Calculated properties

One impact of a neutral 25 eV Kr atom on Si(100)-(2×1), with one H on each dimer atom (incident along the normal, on a line that passes 1.92 Å from Si 1.2 Å below the top and 0.14 Å from Si 2.5 Å below the top, slab at 0 K) was studied in RPBE on r2SCAN geometries (remark: not checked against measurements; the slab is thin for this impact; not converged with the k-mesh; a longer run might end differently; one trajectory, not a mean), where its lasting ΔE: relaxed slab with Kr and whatever it lost, at rest, minus pristine slab and free Kr equals 8.95 eV.

One impact of a neutral 35 eV Ar atom on bare a-Al2O3 surface (θ = 0°, impact point 0.1 Å from the topmost atom, O, trajectory 0.10 Å from top-level O and 1.49 Å from Al lying 0.5 Å beneath the top, T = 0 K) was studied in r2SCAN+rVV10 on r2SCAN geometries (remark: not checked against measurements; one trajectory, not a mean; a learned potential made the glass), where its net impact-induced energy change after slab relaxation, counting departed species at rest and taking the unimpacted slab plus free projectile as zero equals 1.75 eV.

Within RPBE on r2SCAN geometries, one impact of a neutral 25 eV Xe atom on rearranged amorphous SiO2 with F (at normal incidence, lateral offsets 0.56 Å from F (1.4 Å down from the top) and 0.92 Å from Si (2.3 Å down from the top), surface at 0 K) (remark: not checked against measurements; the slab is thin for this impact; one trajectory, not a mean; a learned potential made the glass) is found to have a net impact-induced energy change after slab relaxation, counting departed species at rest and taking the unimpacted slab plus free projectile as zero of 3.71 eV.

One impact of a neutral 15 eV Ar atom on bare Si0.5Ge0.5(100)-p(2×2) with asymmetric dimers (incident along the normal, aimed at a point 0.1 Å from the highest atom, which is Ge, on a line that passes 0.09 Å from Ge at the top and 1.84 Å from Ge 1.7 Å below the top, slab at 0 K) was studied in r2SCAN+rVV10 on r2SCAN geometries (remark: not checked against measurements; the slab is thin for this impact; not converged with the k-mesh; one trajectory, not a mean), where its net impact-induced energy change after slab relaxation, counting departed species at rest and taking the unimpacted slab plus free projectile as zero equals 3.85 eV.

One impact of a neutral 50 eV Ar atom on Mo(110)-(2×1)-O, 0.5 ML O in threefold hollow sites (incident at 55° from the normal, on a line that passes 1.28 Å from O 1.1 Å above the top and 1.56 Å from Mo at the top, slab at 0 K) was studied in RPBE on r2SCAN geometries (remark: not checked against measurements; one trajectory, not a mean), where its net impact-induced energy change after slab relaxation, counting departed species at rest and taking the unimpacted slab plus free projectile as zero equals 1.90 eV.

Within RPBE on r2SCAN geometries, one impact of a neutral 25 eV Ar atom on pristine (-111) facet of m-ZrO2 (along the normal, aimed 0.1 Å from the highest Zr atom, closest distance of the line 1.71 Å to O at the top and 0.10 Å to Zr 0.9 Å below the top, with the slab at 0 K) (remark: not checked against measurements; one trajectory, not a mean; too near zero to tell its sign) is found to have a net impact-induced energy change after slab relaxation, counting departed species at rest and taking the unimpacted slab plus free projectile as zero of -0.14 eV.

One impact of a neutral 15 eV Ar atom on GaN(0001) with three Cl for every four top Ga atoms (normal incidence, b(Cl) = 1.42 Å and b(Ga) = 0.16 Å, with Cl 1.8 Å above and Ga 0.1 Å below the top, Ts = 0 K) was studied in RPBE on r2SCAN geometries (remark: not checked against measurements; one trajectory, not a mean; too near zero to tell its sign), where its net impact-induced energy change after slab relaxation, counting departed species at rest and taking the unimpacted slab plus free projectile as zero equals -0.04 eV.

One impact of a neutral 5 eV O atom on m-HfO2(-111) fluorinated to 18.3 F atoms/nm² (normal incidence, b(F) = 1.14 Å and b(Hf) = 1.30 Å, with F 1.0 Å above and Hf 0.5 Å below the top, Ts = 0 K) was studied in PBEsol on r2SCAN geometries (remark: not checked against measurements; one trajectory, not a mean), where its lasting ΔE: relaxed slab with O and whatever it lost, at rest, minus pristine slab and free O equals -1.96 eV.

One impact of a neutral 50 eV Ar atom on bare MgO(100) surface (incident along the normal, aimed at a point 0.1 Å from the middle of the widest gap between the top atoms, on a line that passes 1.40 Å from O at the top and 1.45 Å from Mg at the top, slab at 0 K) was studied in RPBE on r2SCAN geometries (remark: not checked against measurements; one trajectory, not a mean), where its lasting ΔE: relaxed slab with Ar and whatever it lost, at rest, minus pristine slab and free Ar equals 6.38 eV.

One impact of a neutral 25 eV Ar atom on β-Si3N4(0001) with 6.0 NH2 and 6.0 NH per nm², after adding 5.3 HCl per nm² (incident along the normal, on a line that passes 1.56 Å from Cl 2.5 Å above the top and 0.60 Å from H 0.7 Å above the top, slab at 0 K) was studied in PBEsol on r2SCAN geometries (remark: not checked against measurements; a longer run might end differently; one trajectory, not a mean), where its net impact-induced energy change after slab relaxation, counting departed species at rest and taking the unimpacted slab plus free projectile as zero equals 0.47 eV.

One impact of a neutral 50 eV Ar atom on bare Ge(100), with buckled dimers (p(2×2)) (incident along the normal, on a line that passes 0.78 Å from Ge 3.0 Å below the top and 1.28 Å from Ge 4.4 Å below the top, slab at 0 K) was studied in r2SCAN+rVV10 on r2SCAN geometries (remark: not checked against measurements; not converged with the k-mesh; one trajectory, not a mean), where its net impact-induced energy change after slab relaxation, counting departed species at rest and taking the unimpacted slab plus free projectile as zero equals 12.54 eV.

One impact of a neutral 25 eV Ar atom on ML WSe2 (θ = 0°, impact point 0.1 Å from the topmost atom, Se, trajectory 0.10 Å from top-level Se and 1.81 Å from W lying 1.7 Å beneath the top, T = 0 K) was studied in RPBE on r2SCAN geometries (remark: not checked against measurements; one trajectory, not a mean), where its net impact-induced energy change after slab relaxation, counting departed species at rest and taking the unimpacted slab plus free projectile as zero equals 4.52 eV.